We ran r2SCAN meta-GGA on MgIn₂Sn₆ (C2/m) and found that its minimum In–Sn interatomic distance is 2.81 angstrom and its minimum Mg–Sn interatomic distance is 2.91 angstrom.